DFT results

At the PBEsol on HSE06 geometries level, a silicon-for-yttrium substitution in cubic Y₂O₃ [Ia3̄] (charge 0, spin 1/2, on the Y site with 6 O at a mean 2.28 Å, about C1 symmetry, nucleus: Y with 6 O at 2.22 to 2.75 Å, 3.9 Å from the atom with the most spin) (remark: hardly checked against measurements for such a metal; this charge is never the stable one; the orbital term is left out, and may be large; the isotropic part lacks core polarization) shows an A_iso(⁸⁹Y) of -66.7 MHz and an axial component b of the ⁸⁹Y hyperfine tensor (where A∥ = a + 2b) of -4.54 MHz.